ordered Hf$_{0.5}$Zr$_{0.5}$O$_2$ (Pc), vacancy–hydrogen defect pair ($\mathrm{Vac_{O}}$–$\mathrm{H_{i}}$), O position, neighbour shell 2 Hf + 2 Zr averaging 2.19 Å, spin moment 0 μB at q = -1, 1 μB at q = -2, metastable at q = -2 by hybrid DFT (HSE06) (remark: from an extrapolated curve; such barriers missed their lab check, and real ones can be far lower) → Marcus electron-capture barrier, q = -1 0.07 eV